diamond-cubic Ge (space group Fd-3m), interstitial vanadium atom, at the measured lattice, charge +1, spin 2, about Td symmetry, nucleus: Ge with 4 Ge at 2.45 Å, 6.33 Å from the atom with the most spin, mean of 24 alike
functional: HSE
remark: a mean over unlike nuclei or directions; the isotropic part lacks core polarization
smallest-magnitude principal value of the ⁷³Ge hyperfine tensor: -0.39 MHz
⁷³Ge hyperfine principal value A2 (ordered by magnitude): -0.40 MHz
germanium-73 hyperfine interaction along the principal axis of strongest coupling: -0.50 MHz

alpha-quartz GeO2 (space group P3121), Y on Ge's site next to Y on Ge's site, charge -1, spin 1/2, about C1 symmetry, nucleus: Ge with 4 O at 1.73 to 1.77 Å, 2.81 Å from the atom with the most spin
functional: HSE
remark: this charge is never the stable one; the isotropic part lacks core polarization
smallest-magnitude principal value of the ⁷³Ge hyperfine tensor: 2.37 MHz
⁷³Ge hyperfine principal value A2 (ordered by magnitude): 2.45 MHz
germanium-73 hyperfine interaction along the principal axis of strongest coupling: 2.73 MHz